Calculated properties

optB88-vdW//r²SCAN+rVV10 predicts that the reaction MoO2(acac)2 → C10H13MoO6* + H* (by C-H scission; MoO2(acac)2 = bis(acetylacetonato)dioxomolybdenum) at a full inhibitor layer of acetic acid (bound by AcOH → C2H3O2* + ½ H2; 7.4 per nm²), less one molecule per cell, on clean W(110) surface (1.48 nm² of surface per supercell) (remark: not checked against measurements; a product has no bond to the surface, and might desorb) has an E(adsorbed products) − E(separated reactants) of -0.47 eV.
r²SCAN+rVV10 predicts that the reaction O-H* + Mo(NtBu)2(NMe2)2 → O-Mo(NtBu)2(NMe2)* + HNMe2 (Mo(NtBu)2(NMe2)2 = bis(tert-butylimido)bis(dimethylamido)molybdenum) on a-HfO2 with an OH site density of 6.7 sites/nm² (2.39 nm² of surface per supercell) (remark: one patch of a glass that a learned potential made) has a H–N separation at the saddle point for the bond that forms of 1.44 angstrom, a Mo–O separation at the saddle point for the bond that forms of 2.19 angstrom, an O–H separation at the saddle point for the bond that breaks of 1.11 angstrom, a Mo–N separation at the saddle point for the bond that breaks of 2.13 angstrom, a lower bound for the imaginary normal-mode frequency of the first-order saddle point of 553 1/cm and a ΔE_ZPE of the transition state with respect to the isolated reactants of 0.04 eV.
transition-state theory on r²SCAN+rVV10 gives the reaction Ru(chd)(CO)3 → Ru(chd)(CO)2* + CO* (Ru(chd)(CO)3 = tricarbonyl(1,3-cyclohexadiene)ruthenium) at a full inhibitor layer of acetic acid (bound by AcOH → C2H3O2* + ½ H2; 6.7 per nm²), less one molecule per cell, on clean Cu(111) surface (10 Pa gas pressure, 1.48 nm² cell) (remark: not checked against measurements; an unconfirmed saddle; with estimated vibrations) an Arrhenius activation energy at 250 °C, relative to the adsorbed state of 1.62 eV, a lg(A/s⁻¹) for the forward reaction of the adsorbed reactant, T = 250 °C of 12.5, a log10(k/s⁻¹) from the adsorbed state at 250 °C of -3.1, a log10 of the reverse rate constant in s⁻¹ at 250 °C of 3.9 and a log10 of the one-way (forward) rate per site in s⁻¹ at 250 °C, with no reverse reaction of -11.6.
rev-vdW-DF2//r²SCAN+rVV10 gives (cyclopentadienyl)tris(dimethylamido)hafnium adsorbed on a full inhibitor layer of 1-octanethiol (bound by OctSH → C8H17S* + ½ H2; 5.7 per nm²) on clean Ru(0001) surface (1.57 nm² of surface per supercell) (remark: not checked against measurements) an adsorption energy for molecular (undissociated) adsorption, negative if favourable of -0.44 eV.
transition-state theory on rev-vdW-DF2//r²SCAN+rVV10 gives the reaction Mo(CO)6 → Mo(CO)5* + CO* at a full inhibitor layer of benzenethiol (bound by PhSH → C6H5S* + ½ H2; 2.8 per nm²), less one molecule per cell, on pristine (100) surface of TiN (10 Pa gas pressure, 1.78 nm² cell) (remark: not checked against measurements; its electronic state is in doubt; the inhibitors move aside, over an unknown barrier; with estimated vibrations) an Arrhenius activation energy at 250 °C, relative to the adsorbed state of 1.06 eV, a log10(k/s⁻¹) from the adsorbed state at 250 °C of 2.9 and a log10 of the one-way (forward) rate per site in s⁻¹ at 250 °C, with no reverse reaction of -4.3.
transition-state theory on rev-vdW-DF2//r²SCAN+rVV10 predicts that the reaction Si(OH)(OtBu)3 → Si(OH)(OtBu)2* + OtBu* (Si(OH)(OtBu)3 = tris(tert-butoxy)(hydroxy)silane) at a full inhibitor layer of aniline (bound by aniline → C6H6N* + ½ H2; 2.6 per nm²), less one molecule per cell, on clean Mo(110) surface (10 Pa gas pressure, 1.54 nm² cell) (remark: not checked against measurements; with estimated vibrations) has a log10(k/s⁻¹) from the adsorbed state at 250 °C of -12.2.
transition-state theory on r²SCAN+rVV10 (no better than guessing on published processes) gives the initial uptake of bis(cyclopentadienyl)ruthenium with no inhibitor on bare Ru(0001) versus hydroxylated monoclinic HfO2(-111), with 2.3 terminal OH and 2.3 bridging OH per nm² (10 Pa precursor partial pressure) (remark: this method missed its lab check on sticking probabilities; first steps on ideal surfaces, not a film's selectivity; the reference surface relaxed to a lower form; this approach missed its lab check on selectivity; uptake on Ru(0001) may be too high; uptake on crystalline HfO2 may be too high) a log10 of the uptake rate on Ru(0001) over that on crystalline HfO2 (150 °C) of 18.2, a log10 of the uptake rate on Ru(0001) over that on crystalline HfO2 (250 °C) of 15.4 and a log10 of the uptake rate on Ru(0001) over that on crystalline HfO2 (350 °C) of 13.6.
ωB97M-V//r²SCAN+rVV10 gives the reaction OMe* + HfCl4 → Cl* + HfCl3(OMe) on OCH3-covered SiO2(101) in the α-cristobalite phase with an areal density of 4.9 OCH3/nm² (1.63 nm² of surface per supercell) (remark: not checked against measurements) an E(adsorbed products) − E(separated reactants) of -0.02 eV, an E(separated products) − E(separated reactants) of 0.38 eV and an energy of desorption of the volatile product of 0.40 eV.